DFT results

1. the aqueous half-reaction [MnO4]⁻ + H⁺ + e⁻ ⇌ [MnO3(OH)]⁻: ωB97M-V/SMD//B3LYP-D4 with 12 explicit outer waters (remark: the method's mean absolute error on like measurements is 0.19 V; a relaxation didn't converge) standard reduction potential vs. SHE 1.74 V
2. aqueous half-reaction [MoOF4(H2O)] + H⁺ + e⁻ ⇌ [MoOF3(HF)(H2O)]: ωB97M-V/C-PCM//B3LYP-D4 with no outer waters (remark: the same calculation in ωB97M-V/SMD missed its lab check) standard reduction potential vs. SHE 0.39 V
3. the aqueous half-reaction [MoO3(OH)]⁻ + H2O + H⁺ + e⁻ ⇌ [MoO(OH)4]⁻: PBE0-D3(BJ)/SMD//B3LYP-D4 with no outer waters (remark: the same calculation in ωB97M-V/SMD missed its lab check; the method's mean absolute error on like measurements is 0.38 V) standard reduction potential vs. SHE -0.24 V
4. aqueous half-reaction [MoOF3(OH)(H2O)]⁻ + H⁺ + e⁻ ⇌ [MoF3(OH)2(H2O)]⁻: PBE0-D3(BJ)/SMD//B3LYP-D4 with 12 explicit outer waters (remark: the method's mean absolute error on like measurements is 0.19 V) standard reduction potential vs. SHE -0.26 V